Crystal & Case & Functional & Remark & Thermodynamic transition level ε(0/-1) relative to the valence band maximum of amorphous SiO$_{2}$ [eV] & Thermodynamic transition level (0/-1), energy below the conduction band minimum of amorphous SiO$_{2}$ [eV] \\
\hline
C vacancy near the SiO$_{2}$/4H-SiC(11-20) interface & interface 1, 0.7 Å deep in SiC (4H polytype), site with Si coordination number 4 & DFT-HSE06 & one site in one model; the defect moves or rebonds away from this site; includes a wider rearrangement of the stack; this method missed its lab check & 5.28 & 2.19 \\